r²SCAN run on zinc blende indium phosphide, (Be_In + S_P) complex, charge 0, C3v symmetry, local vibrational mode: the 6th highest of 6, mostly of atoms other than the defect's Be, in a phonon gap (remark: its lab check passed, but had no case like this) finished: harmonic frequency shift Δω for ³⁴S substituting for one ³²S at a distance of 2.41 Å from the defect's beryllium = -4.2 1/cm
transition-state theory on HSE06-D3(BJ)//r2SCAN+rVV10 run on α-cristobalite SiO2(101) surface with a single-silanol density of 4.9 nm⁻², reaction O-Mn(EtCp)* + H2S → O-Mn(SH)* + EtCpH (co-reactant's ligand exchange; following O-H* + Mn(EtCp)2 → O-Mn(EtCp)* + EtCpH; the grafted Mn is bonded to one O and one OH of the surface), in-plane supercell area 1.63 nm² (remark: r2SCAN+rVV10 missed its lab check on barriers; the products lie above the transition state) finished: log₁₀ of the rate of crossing the barrier from the gas, per free site, in s⁻¹, at p = 1 Torr and T = 100 °C = 2.6, log₁₀ of the rate of crossing the barrier from the gas, per free site, in s⁻¹, at p = 1 Torr and T = 200 °C = 2.5, log₁₀ of the rate of crossing the barrier from the gas, per free site, in s⁻¹, at p = 1 Torr and T = 300 °C = 2.5, log₁₀ of the rate of crossing the barrier from the gas, per free site, in s⁻¹, at p = 1 Torr and T = 400 °C = 2.5, log10(k/s⁻¹) from the adsorbed state at 100 °C = 5.8, log10(k/s⁻¹) from the adsorbed state at 200 °C = 7.1
DD-PBE0 on HSE06 geometries run on alpha-Al2O3 (R-3c), Si on Al's site next to Si on Al's site, charge +1, spin 1/2, about C1 symmetry (remark: this charge is never the stable one) finished: total spin-up minus spin-down population of the Al atoms = 0.03 electrons, total spin-up minus spin-down population of the O atoms = 0.44 electrons, total spin-up minus spin-down population of the Si atoms = 0.53 electrons
LDA + Kubo-Greenwood on PBEsol geometries run on Ta (Im-3m), randomly placed Ge atoms on Ta sites, 6.0 per 100 lattice sites, atoms at rest, averaged over directions finished: residual electrical resistivity = 33.5 μΩ·cm, ratio of residual resistivity ρ0 to defect content = 5.6 μΩ cm per % of sites
HSE run on HfO2 (Pca21), W on Hf's site, net spin 0 μB at charge -4 and 1 μB at charge -5 (remark: one charge is never the lowest (negative U); an unsure charge correction; such barriers missed their lab check, and real ones can be far lower) finished: ΔEb for electron capture, q = -4 (classical, from potential energy curves along the configuration coordinate) = 0.13 eV, Marcus electron-capture barrier, q = -4 = 0.13 eV
RPBE run on N diffusion in the Σ9 symmetric tilt grain boundary of fcc Rh with (114) boundary plane and [1-10] tilt axis (remark: the same calculation in r2SCAN missed its lab check) finished: segregation energy from the Rh lattice interior, most stable bulk site as reference (negative = stable segregation) = -1.08 eV
PBEsol + non-self-consistent spin-orbit coupling on rescaled r2SCAN geometries run on zirconium disilicide (No. 63), freestanding 1.19-nm-thick (110)-oriented thin film, atomic layers: 20, termination: Si on both faces, as-cut spacing to next Si layer: 0.37 Å, temperature: 300 K, transport direction: [001] (remark: not checked against measurements) finished: G_ball/W = 3.81 G₀/nm, G_ballistic/A = 0.249 ×10¹⁵ S/m², ballistic conductance per unit area normalised by its bulk value = 0.661, CRTA conductivity divided by the bulk value at identical τ = 0.356
r2SCAN+rVV10 run on HCl-treated TiO2 anatase (001) (bare before treatment, 3.1 HCl/nm² adsorbed), 1.28 nm² slab cell (remark: a rebuilt layer, which a real surface needn't reach; the starting surface has a lower form) finished: average Bader charge before modification on lifted surface O bonded to 2 added H = -1.10 e, ⟨q_Bader⟩ after modification, lifted surface O bonded to 2 added H = -1.22 e, average length of the intact O–Ti back bonds before surface modification (lifted surface O bonded to 2 added H) = 1.742 angstrom, mean intact O–Ti back-bond length after modification for a raised surface O atom bound to 2 added H = 2.102 angstrom
transition-state theory on r2SCAN+rVV10 run on amorphous SrTiO3 network, reaction Sr-O + H2 → Sr-H + H-O of one molecule with one Sr-O bond, for cleavage of one typical Sr–O bond of length 2.48 Å, Sr center bound to 6 O, departing O bound to 1 Ti and 3 Sr, angles at O of 99°, 110° and 149° to the bond (remark: not checked against measurements; a learned potential made the glass; other bonds change too; the search is unsure in glasses with a metal; reducing the cations instead may be far more favourable; the attacked bond doesn't fully break; no tunnelling or back reaction) finished: base-10 logarithm of the unimolecular rate constant in s⁻¹ for reaction of the pre-reactive complex at 400 °C = 2.5, log10 of the reaction rate per bond in s⁻¹ at 400 °C, in equilibrium with the gas at 1 bar = -8.6, base-10 logarithm of the unimolecular rate constant in s⁻¹ for reaction of the pre-reactive complex at 900 °C = 6.8, log10 of the reaction rate per bond in s⁻¹ at 900 °C, in equilibrium with the gas at 1 bar = -2.1
r²SCAN run on Li_Ti in a-Ti42Si8N50, mean of the per-site values (remark: not checked against measurements; a learned potential made the glass; sites were chosen for an easy hop of the host's atom) finished: activation barrier for a jump into an adjacent vacant Ti site = 0.19 eV
LAK on r2SCAN geometries run on amorphous 1:4:1 indium-gallium-zinc oxide, O atom (bonded to 1 In and 2 Ga; 2.76 Å from the defect) at an O vacancy (charge +2; the missing O was bonded to 1 In, 1 Ga and 1 Zn; nearest metals Ga at 2.4 Å, Zn at 2.6 Å, In at 2.6 Å, Ga at 2.8 Å and Ga at 2.9 Å) (remark: such values missed their lab check; a learned potential made the glass) finished: ¹⁷O quadrupolar coupling constant C_Q = 5.37 MHz
r2SCAN + T-matrix and Boltzmann transport run on indium gallium zinc oxide (No. 160), Mn_Zn defect, ordered approximant, q = +1 defect with 4 unpaired e⁻, 1E20 defects/cc, free-carrier scattering not included (remark: this method missed its lab check on dopants that give free carriers; the defect's scattering is probably a little low; leaves out scattering by the defect's spin or reorientation; the real, disordered material conducts heat much less well) finished: average inverse phonon lifetime due to defects at 0.5 THz = 0.012 ns⁻¹, average inverse phonon lifetime due to defects at 1 THz = 0.20 ns⁻¹, average inverse phonon lifetime due to defects at 1.5 THz = 1.3 ns⁻¹, average inverse phonon lifetime due to defects at 2 THz = 3.5 ns⁻¹, average inverse phonon lifetime due to defects at 3 THz = 45 ns⁻¹, average inverse phonon lifetime due to defects at 4 THz = 29 ns⁻¹